Computed values

Task: estimate the DFT-r2SCAN result for an added oxygen atom in amorphous Al₆₀Ti₄₀ (in one cell, at the most stable site, with nearby atoms Ti 1.95, Ti 1.95, Ti 1.98, Ti 2.16, Ti 2.19 Å away) (remark: a learned potential made the glass).
Answer: estimated oxygen partial volume v_O 6.7 Å^3, change in the cell's magnetic moment on adding O 0.74 μB and maximum host-atom displacement d_max (found for titanium) 0.73 angstrom